{"formula": "3R-MoS2", "case": "lithium interstitial", "xc": "r2SCAN+rVV10", "QTAIM charge of the Li atom with the defect in the +1 charge state [e]": 0.89}